compound; symmetry; case; functional; density of states within about 0.4 eV of the Fermi level [states/eV per atom]
GaCuLa; P31m, trigonal; point defect V_Ga[0], 27-atom cell; HSE; 0.545